First-principles data

Q: What does HSE06 ΔSCF on r²SCAN+rVV10 geometries give for a surface Hf atom (bonded to 6 O, and to O of the adsorbate; 1.1 Å below the adsorbate-free surface's top heavy atom) beside the adsorbed product of the step O-HfCl3* + H2O → O-HfCl2(OH)* + HCl (earlier: HfCl4 binds at O-H and loses Cl as HCl) on hydroxylated (001) surface of monoclinic HfO₂ with 7.6 bridging OH groups per nm² (coverage 0.95 per nm²) (remark: its lab check passed, but had no case like this; the product may have lower forms; less sure for a transition metal in a compound)?
A: The Hf 4f7/2 CLS relative to the substrate component is 0.28 eV.